Calculated properties

We ran r²SCAN+rVV10 on NbNiS2 (P21/c, #14) and found that its L* is 69, its redness (a*) is 0.00, its yellowness (b*) is -1 and its chroma in the CIE L*a*b* colour space is 1.

We ran r²SCAN+rVV10 on Fr2RbAs (P63/mmc, #194) and found that its NN Rb–As separation is 3.52 Å and its Fr–Fr nearest-neighbor distance is 3.90 Å.